Calculated properties

C17H18O2 (P2_1, #4)
functional: r2SCAN+rVV10
⟨q_Bader⟩(C): 0.10 e
⟨q_Bader⟩(H): 0.04 e
⟨q_Bader⟩(O): -1.20 e

neodymium copper oxide (Nd2CuO4) (Cmce, #64)
functional: r²SCAN
remark: 4f levels left out; 4f moments left out
pressure coefficient of the band gap dE_g/dP: 5.6 meV/GPa
calculated ∂E_g/∂(ln V): -0.80 eV
calculated a_V (lowest direct gap): -0.60 eV
d ln μ/d ln V of the magnetic moment μ: 0.39
bulk modulus of elasticity: 144 GPa

V5GeB2 (I4/mcm)
functional: r²SCAN
shear modulus of elasticity: 173 GPa
modulus of elasticity: 415 GPa
transverse contraction ratio: 0.20
density ρ: 6.40 g/cm^3
bulk modulus of elasticity: 229 GPa
universal elastic anisotropy index: 0.07

Ba2UBe2P4 (C2/m, #12)
functional: r²SCAN
minimum beryllium–phosphorus bond distance d_min: 2.23 Å
minimum uranium–phosphorus bond distance d_min: 2.76 Å
minimum barium–phosphorus bond distance d_min: 3.20 Å

NaSc2PaS6 (R3, #146)
functional: HSE
calculated E_gap: 2.97 eV

La3Pd4Zn2 (C2/m)
functional: r²SCAN
DOS at the Fermi level: 0.62 per eV per atom

K3Na2HgF9 (P-3m1, #164)
functional: r²SCAN
heat of formation: -2.34 eV per atom

La2Ir3AgGe4 (P-4m2, #115)
functional: r²SCAN
elastic stiffness constant C11: 204 GPa
elastic stiffness constant C12: 92.9 GPa
elastic stiffness constant C13: 117 GPa
elastic stiffness constant C33: 209 GPa
elastic stiffness constant C44: 55.3 GPa
elastic stiffness constant C66: 13.2 GPa